DFT results

* monoclinic HfO2 (P21/c), Ta migration by the interstitial mechanism, path: the lowest for long-range travel along one line, charge +2: HSE06 (remark: a rival form or path lies close; the supercell may bias an open shell's anisotropy; not checked against measurements) ΔP_min, lowest principal value of the transition-state elastic dipole tensor less the orientational average of the ground-state one (P > 0 for expansion) -10.3 eV, second-largest eigenvalue of the migration dipole tensor P_sad − ⟨P_gs⟩, ground state averaged over its orientations, positive sign for dilation 5.6 eV, maximum eigenvalue of the elastic dipole difference P_saddle − ⟨P_gs⟩, with ⟨ ⟩ the average over orientations (positive = expansive) 19.2 eV
* 4H-SiC (P6₃mc), interstitial P diffusion, path: the lowest for long-range travel within one plane, charge +3: r²SCAN (remark: a rival form or path lies close; not checked against measurements) ΔP_min, lowest principal value of the transition-state elastic dipole tensor less the orientational average of the ground-state one (P > 0 for expansion) -19.1 eV, second-largest eigenvalue of the migration dipole tensor P_sad − ⟨P_gs⟩, ground state averaged over its orientations, positive sign for dilation -17.7 eV, maximum eigenvalue of the elastic dipole difference P_saddle − ⟨P_gs⟩, with ⟨ ⟩ the average over orientations (positive = expansive) -10.7 eV
* rutile GeO₂ (P4₂/mnm), interstitial N diffusion, path: the lowest for long-range travel, charge -1: GGA-PBEsol (remark: not checked against measurements) ΔP_min, lowest principal value of the transition-state elastic dipole tensor less the orientational average of the ground-state one (P > 0 for expansion) -9.8 eV, second-largest eigenvalue of the migration dipole tensor P_sad − ⟨P_gs⟩, ground state averaged over its orientations, positive sign for dilation -5.8 eV, maximum eigenvalue of the elastic dipole difference P_saddle − ⟨P_gs⟩, with ⟨ ⟩ the average over orientations (positive = expansive) 10.1 eV
* Cu, vacancy-assisted diffusion of substitutional Pd on Cu sites, path: the lowest for long-range travel: RPBE (remark: a rival form or path lies close; the same calculation in PBEsol missed its lab check) ΔP_min, lowest principal value of the transition-state elastic dipole tensor less the orientational average of the ground-state one (P > 0 for expansion) -2.7 eV, second-largest eigenvalue of the migration dipole tensor P_sad − ⟨P_gs⟩, ground state averaged over its orientations, positive sign for dilation 0.7 eV, maximum eigenvalue of the elastic dipole difference P_saddle − ⟨P_gs⟩, with ⟨ ⟩ the average over orientations (positive = expansive) 4.9 eV
* beta-Si₃N₄, interstitial Au diffusion, path: the lowest for long-range travel along one line, charge -1: r²SCAN (remark: not checked against measurements) ΔP_min, lowest principal value of the transition-state elastic dipole tensor less the orientational average of the ground-state one (P > 0 for expansion) -1.7 eV, second-largest eigenvalue of the migration dipole tensor P_sad − ⟨P_gs⟩, ground state averaged over its orientations, positive sign for dilation 0.1 eV, maximum eigenvalue of the elastic dipole difference P_saddle − ⟨P_gs⟩, with ⟨ ⟩ the average over orientations (positive = expansive) 0.1 eV
* Mo, interstitial H diffusion, path: the lowest for long-range travel: r²SCAN (remark: the same calculation in PBEsol missed its lab check) ΔP_min, lowest principal value of the transition-state elastic dipole tensor less the orientational average of the ground-state one (P > 0 for expansion) -2.4 eV, second-largest eigenvalue of the migration dipole tensor P_sad − ⟨P_gs⟩, ground state averaged over its orientations, positive sign for dilation 0.0 eV, maximum eigenvalue of the elastic dipole difference P_saddle − ⟨P_gs⟩, with ⟨ ⟩ the average over orientations (positive = expansive) 2.8 eV
* zinc-blende GaP (F-43m), O migration by the interstitial mechanism, path: the lowest for long-range travel, charge 0: r²SCAN (remark: not checked against measurements) ΔP_min, lowest principal value of the transition-state elastic dipole tensor less the orientational average of the ground-state one (P > 0 for expansion) -3.5 eV, second-largest eigenvalue of the migration dipole tensor P_sad − ⟨P_gs⟩, ground state averaged over its orientations, positive sign for dilation 0.5 eV, maximum eigenvalue of the elastic dipole difference P_saddle − ⟨P_gs⟩, with ⟨ ⟩ the average over orientations (positive = expansive) 1.8 eV
* Nb, interstitial F diffusion, path: the lowest for long-range travel: RPBE (remark: an unconfirmed saddle; the same calculation in PBEsol missed its lab check) ΔP_min, lowest principal value of the transition-state elastic dipole tensor less the orientational average of the ground-state one (P > 0 for expansion) 0.3 eV, second-largest eigenvalue of the migration dipole tensor P_sad − ⟨P_gs⟩, ground state averaged over its orientations, positive sign for dilation 2.7 eV, maximum eigenvalue of the elastic dipole difference P_saddle − ⟨P_gs⟩, with ⟨ ⟩ the average over orientations (positive = expansive) 2.7 eV
* diamond cubic Si (Fd-3m), Ge migration by the interstitial mechanism, path: the lowest for long-range travel, charge 0: GGA-PBEsol (remark: a rival form or path lies close; the same calculation in r2SCAN missed its lab check) ΔP_min, lowest principal value of the transition-state elastic dipole tensor less the orientational average of the ground-state one (P > 0 for expansion) -5.2 eV, second-largest eigenvalue of the migration dipole tensor P_sad − ⟨P_gs⟩, ground state averaged over its orientations, positive sign for dilation 0.0 eV, maximum eigenvalue of the elastic dipole difference P_saddle − ⟨P_gs⟩, with ⟨ ⟩ the average over orientations (positive = expansive) 7.6 eV
* C (Fd-3m), Cl migration by the interstitial mechanism, path: the lowest for long-range travel, charge -1: GGA-PBEsol (remark: a change of spin could lower the barrier; the same calculation in r2SCAN missed its lab check) ΔP_min, lowest principal value of the transition-state elastic dipole tensor less the orientational average of the ground-state one (P > 0 for expansion) -19.5 eV, second-largest eigenvalue of the migration dipole tensor P_sad − ⟨P_gs⟩, ground state averaged over its orientations, positive sign for dilation 14.3 eV, maximum eigenvalue of the elastic dipole difference P_saddle − ⟨P_gs⟩, with ⟨ ⟩ the average over orientations (positive = expansive) 15.1 eV
* ordered Hf₀.₅Zr₀.₅O₂ (Pc), interstitial Si diffusion, an ordered alloy, path: the lowest for long-range travel along one line, charge +4: GGA-PBEsol (remark: a rival form or path lies close; not checked against measurements) ΔP_min, lowest principal value of the transition-state elastic dipole tensor less the orientational average of the ground-state one (P > 0 for expansion) -13.1 eV, second-largest eigenvalue of the migration dipole tensor P_sad − ⟨P_gs⟩, ground state averaged over its orientations, positive sign for dilation -4.8 eV, maximum eigenvalue of the elastic dipole difference P_saddle − ⟨P_gs⟩, with ⟨ ⟩ the average over orientations (positive = expansive) 8.1 eV
* monoclinic ZrO₂, vacancy-assisted diffusion of substitutional Ti on Zr sites, path: the lowest for long-range travel along one line, charge -4: r²SCAN (remark: a rival form or path lies close; not checked against measurements) ΔP_min, lowest principal value of the transition-state elastic dipole tensor less the orientational average of the ground-state one (P > 0 for expansion) -6.0 eV, second-largest eigenvalue of the migration dipole tensor P_sad − ⟨P_gs⟩, ground state averaged over its orientations, positive sign for dilation 4.7 eV, maximum eigenvalue of the elastic dipole difference P_saddle − ⟨P_gs⟩, with ⟨ ⟩ the average over orientations (positive = expansive) 9.4 eV
* Au, vacancy-assisted diffusion of substitutional Ge on Au sites, path: the lowest for long-range travel: GGA-PBEsol (remark: a rival form or path lies close; this method missed its lab check) ΔP_min, lowest principal value of the transition-state elastic dipole tensor less the orientational average of the ground-state one (P > 0 for expansion) 0.5 eV, second-largest eigenvalue of the migration dipole tensor P_sad − ⟨P_gs⟩, ground state averaged over its orientations, positive sign for dilation 0.6 eV, maximum eigenvalue of the elastic dipole difference P_saddle − ⟨P_gs⟩, with ⟨ ⟩ the average over orientations (positive = expansive) 5.6 eV
* cubic In₂O₃, interstitial Au diffusion, path: the lowest for long-range travel, charge +1: HSE06 (remark: not checked against measurements) ΔP_min, lowest principal value of the transition-state elastic dipole tensor less the orientational average of the ground-state one (P > 0 for expansion) -2.7 eV, second-largest eigenvalue of the migration dipole tensor P_sad − ⟨P_gs⟩, ground state averaged over its orientations, positive sign for dilation 5.1 eV, maximum eigenvalue of the elastic dipole difference P_saddle − ⟨P_gs⟩, with ⟨ ⟩ the average over orientations (positive = expansive) 10.9 eV
* wurtzite GaN (P63mc), Mg migration by the vacancy mechanism, path: the lowest for long-range travel within one plane, on Ga's site, paired with a vacancy of Ga, charge -4: GGA-PBEsol (remark: the pair may not be bound; a rival form or path lies close; not checked against measurements) ΔP_min, lowest principal value of the transition-state elastic dipole tensor less the orientational average of the ground-state one (P > 0 for expansion) -11.0 eV, second-largest eigenvalue of the migration dipole tensor P_sad − ⟨P_gs⟩, ground state averaged over its orientations, positive sign for dilation -2.7 eV, maximum eigenvalue of the elastic dipole difference P_saddle − ⟨P_gs⟩, with ⟨ ⟩ the average over orientations (positive = expansive) 5.2 eV
* Ag, vacancy-assisted diffusion of substitutional Ru on Ag sites, path: the lowest for long-range travel: GGA-PBEsol (remark: a rival form or path lies close; this method missed its lab check) ΔP_min, lowest principal value of the transition-state elastic dipole tensor less the orientational average of the ground-state one (P > 0 for expansion) -0.1 eV, second-largest eigenvalue of the migration dipole tensor P_sad − ⟨P_gs⟩, ground state averaged over its orientations, positive sign for dilation 0.3 eV, maximum eigenvalue of the elastic dipole difference P_saddle − ⟨P_gs⟩, with ⟨ ⟩ the average over orientations (positive = expansive) 7.8 eV
* HfSiO₄ (I4₁/amd), interstitial B diffusion, path: the lowest for long-range travel along one line, charge +3: GGA-PBEsol (remark: not checked against measurements) ΔP_min, lowest principal value of the transition-state elastic dipole tensor less the orientational average of the ground-state one (P > 0 for expansion) -5.2 eV, second-largest eigenvalue of the migration dipole tensor P_sad − ⟨P_gs⟩, ground state averaged over its orientations, positive sign for dilation 4.3 eV, maximum eigenvalue of the elastic dipole difference P_saddle − ⟨P_gs⟩, with ⟨ ⟩ the average over orientations (positive = expansive) 6.9 eV
* cubic Y₂O₃, interstitial Li diffusion, path: the lowest for long-range travel, charge +1: GGA-PBEsol (remark: not checked against measurements) ΔP_min, lowest principal value of the transition-state elastic dipole tensor less the orientational average of the ground-state one (P > 0 for expansion) -3.5 eV, second-largest eigenvalue of the migration dipole tensor P_sad − ⟨P_gs⟩, ground state averaged over its orientations, positive sign for dilation -3.5 eV, maximum eigenvalue of the elastic dipole difference P_saddle − ⟨P_gs⟩, with ⟨ ⟩ the average over orientations (positive = expansive) -0.5 eV
* alpha-quartz SiO2 (P3221), Pd migration by the interstitial mechanism, path: the lowest for long-range travel along one line, charge +1: GGA-PBEsol (remark: a rival form or path lies close; the supercell may bias an open shell's anisotropy; not checked against measurements) ΔP_min, lowest principal value of the transition-state elastic dipole tensor less the orientational average of the ground-state one (P > 0 for expansion) -0.4 eV, second-largest eigenvalue of the migration dipole tensor P_sad − ⟨P_gs⟩, ground state averaged over its orientations, positive sign for dilation 0.4 eV, maximum eigenvalue of the elastic dipole difference P_saddle − ⟨P_gs⟩, with ⟨ ⟩ the average over orientations (positive = expansive) 3.6 eV
* A-La₂O₃, interstitial Na diffusion, path: the lowest for long-range travel within one plane, charge +1: GGA-PBEsol (remark: not checked against measurements) ΔP_min, lowest principal value of the transition-state elastic dipole tensor less the orientational average of the ground-state one (P > 0 for expansion) 3.0 eV, second-largest eigenvalue of the migration dipole tensor P_sad − ⟨P_gs⟩, ground state averaged over its orientations, positive sign for dilation 5.6 eV, maximum eigenvalue of the elastic dipole difference P_saddle − ⟨P_gs⟩, with ⟨ ⟩ the average over orientations (positive = expansive) 16.9 eV
* Al, vacancy-assisted diffusion of substitutional Cu on Al sites, path: the lowest for long-range travel: GGA-PBEsol (remark: a rival form or path lies close; this method missed its lab check) ΔP_min, lowest principal value of the transition-state elastic dipole tensor less the orientational average of the ground-state one (P > 0 for expansion) 0.0 eV, second-largest eigenvalue of the migration dipole tensor P_sad − ⟨P_gs⟩, ground state averaged over its orientations, positive sign for dilation 2.6 eV, maximum eigenvalue of the elastic dipole difference P_saddle − ⟨P_gs⟩, with ⟨ ⟩ the average over orientations (positive = expansive) 4.0 eV
* C54 TiSi2 (Fddd), Ta migration by the vacancy mechanism, path: the lowest for long-range travel, on Ti's site, paired with a vacancy of Ti: r²SCAN (remark: a rival form or path lies close; not checked against measurements) ΔP_min, lowest principal value of the transition-state elastic dipole tensor less the orientational average of the ground-state one (P > 0 for expansion) 0.4 eV, second-largest eigenvalue of the migration dipole tensor P_sad − ⟨P_gs⟩, ground state averaged over its orientations, positive sign for dilation 10.6 eV, maximum eigenvalue of the elastic dipole difference P_saddle − ⟨P_gs⟩, with ⟨ ⟩ the average over orientations (positive = expansive) 16.8 eV
* Rh (Fm-3m), N migration by the interstitial mechanism, path: the lowest for long-range travel: r²SCAN (remark: the same calculation in PBEsol missed its lab check) ΔP_min, lowest principal value of the transition-state elastic dipole tensor less the orientational average of the ground-state one (P > 0 for expansion) -4.0 eV, second-largest eigenvalue of the migration dipole tensor P_sad − ⟨P_gs⟩, ground state averaged over its orientations, positive sign for dilation 9.2 eV, maximum eigenvalue of the elastic dipole difference P_saddle − ⟨P_gs⟩, with ⟨ ⟩ the average over orientations (positive = expansive) 9.2 eV
* rutile SnO₂, vacancy-assisted diffusion of substitutional F on O sites, path: the lowest for long-range travel, charge +3: HSE06 (remark: the pair may not be bound; a rival form or path lies close; not checked against measurements) ΔP_min, lowest principal value of the transition-state elastic dipole tensor less the orientational average of the ground-state one (P > 0 for expansion) -4.9 eV, second-largest eigenvalue of the migration dipole tensor P_sad − ⟨P_gs⟩, ground state averaged over its orientations, positive sign for dilation 0.1 eV, maximum eigenvalue of the elastic dipole difference P_saddle − ⟨P_gs⟩, with ⟨ ⟩ the average over orientations (positive = expansive) 3.2 eV
* monoclinic Ga₂O₃, interstitial P diffusion, path: the lowest for long-range travel along one line, charge +3: r²SCAN (remark: not checked against measurements) ΔP_min, lowest principal value of the transition-state elastic dipole tensor less the orientational average of the ground-state one (P > 0 for expansion) -16.0 eV, second-largest eigenvalue of the migration dipole tensor P_sad − ⟨P_gs⟩, ground state averaged over its orientations, positive sign for dilation -10.5 eV, maximum eigenvalue of the elastic dipole difference P_saddle − ⟨P_gs⟩, with ⟨ ⟩ the average over orientations (positive = expansive) 0.0 eV
* MgO, interstitial B diffusion, path: the lowest for long-range travel, charge -1: r²SCAN (remark: the supercell may bias an open shell's anisotropy; not checked against measurements) ΔP_min, lowest principal value of the transition-state elastic dipole tensor less the orientational average of the ground-state one (P > 0 for expansion) -8.2 eV, second-largest eigenvalue of the migration dipole tensor P_sad − ⟨P_gs⟩, ground state averaged over its orientations, positive sign for dilation 0.9 eV, maximum eigenvalue of the elastic dipole difference P_saddle − ⟨P_gs⟩, with ⟨ ⟩ the average over orientations (positive = expansive) 14.7 eV
* sinoite (Si₂N₂O), interstitial Cu diffusion, path: the lowest for long-range travel along one line, charge +1: HSE06 (remark: not checked against measurements) ΔP_min, lowest principal value of the transition-state elastic dipole tensor less the orientational average of the ground-state one (P > 0 for expansion) 3.5 eV, second-largest eigenvalue of the migration dipole tensor P_sad − ⟨P_gs⟩, ground state averaged over its orientations, positive sign for dilation 4.1 eV, maximum eigenvalue of the elastic dipole difference P_saddle − ⟨P_gs⟩, with ⟨ ⟩ the average over orientations (positive = expansive) 8.1 eV
* TiN, interstitial F diffusion, path: the lowest for long-range travel: r²SCAN (remark: not checked against measurements) ΔP_min, lowest principal value of the transition-state elastic dipole tensor less the orientational average of the ground-state one (P > 0 for expansion) -17.8 eV, second-largest eigenvalue of the migration dipole tensor P_sad − ⟨P_gs⟩, ground state averaged over its orientations, positive sign for dilation 9.6 eV, maximum eigenvalue of the elastic dipole difference P_saddle − ⟨P_gs⟩, with ⟨ ⟩ the average over orientations (positive = expansive) 21.0 eV
* ZrSiO4 (I41/amd), P migration by the interstitial mechanism, path: the lowest for long-range travel along one line, charge -1: DD-r²SCAN (remark: a rival form or path lies close; not checked against measurements) ΔP_min, lowest principal value of the transition-state elastic dipole tensor less the orientational average of the ground-state one (P > 0 for expansion) -11.0 eV, second-largest eigenvalue of the migration dipole tensor P_sad − ⟨P_gs⟩, ground state averaged over its orientations, positive sign for dilation -4.0 eV, maximum eigenvalue of the elastic dipole difference P_saddle − ⟨P_gs⟩, with ⟨ ⟩ the average over orientations (positive = expansive) 9.3 eV
* α-Ta, vacancy-assisted diffusion of substitutional W on Ta sites, path: the lowest for long-range travel: RPBE (remark: the same calculation in PBEsol missed its lab check) ΔP_min, lowest principal value of the transition-state elastic dipole tensor less the orientational average of the ground-state one (P > 0 for expansion) 0.3 eV, second-largest eigenvalue of the migration dipole tensor P_sad − ⟨P_gs⟩, ground state averaged over its orientations, positive sign for dilation 1.5 eV, maximum eigenvalue of the elastic dipole difference P_saddle − ⟨P_gs⟩, with ⟨ ⟩ the average over orientations (positive = expansive) 1.5 eV
* theta-Al₂O₃, vacancy-assisted diffusion of substitutional F on O sites, path: the lowest for long-range travel along one line, charge +3: GGA-PBEsol (remark: the pair may not be bound; a rival form or path lies close; not checked against measurements) ΔP_min, lowest principal value of the transition-state elastic dipole tensor less the orientational average of the ground-state one (P > 0 for expansion) -8.0 eV, second-largest eigenvalue of the migration dipole tensor P_sad − ⟨P_gs⟩, ground state averaged over its orientations, positive sign for dilation 5.9 eV, maximum eigenvalue of the elastic dipole difference P_saddle − ⟨P_gs⟩, with ⟨ ⟩ the average over orientations (positive = expansive) 11.1 eV
* zinc-blende InP (F-43m), Na migration by the interstitial mechanism, path: the lowest for long-range travel, charge +1: r²SCAN (remark: this method missed its lab check) ΔP_min, lowest principal value of the transition-state elastic dipole tensor less the orientational average of the ground-state one (P > 0 for expansion) -3.1 eV, second-largest eigenvalue of the migration dipole tensor P_sad − ⟨P_gs⟩, ground state averaged over its orientations, positive sign for dilation 3.5 eV, maximum eigenvalue of the elastic dipole difference P_saddle − ⟨P_gs⟩, with ⟨ ⟩ the average over orientations (positive = expansive) 3.5 eV